First-principles data

Compound	Symmetry	System	Method	Remark	Result
Yb<sub>2</sub>ScInO	P4/mmm	-	OFR2	-	density of states within about 0.2 eV of the Fermi level 0.237 states/eV per atom
Mo<sub>4</sub>Al<sub>3</sub>	P6/mmm	in the Nb<sub>4</sub>Al<sub>3</sub> lattice	DFT-LDA	doubtful: the average over energy may be far from the value at the Fermi level itself, and can even change the other way	density of states within about 0.2 eV of the Fermi level 0.681 states/eV per atom
V<sub>6</sub>CuAu	Pm-3	-	r2SCAN+rVV10	doubtful	density of states within about 0.2 eV of the Fermi level 1.242 states/eV per atom
NbTiMn<sub>4</sub>	F-43m	-	WC	-	density of states within about 0.2 eV of the Fermi level 1.587 states/eV per atom; spin polarisation near the Fermi level -3.09 %; largest spin moment on one atom 0.321 μB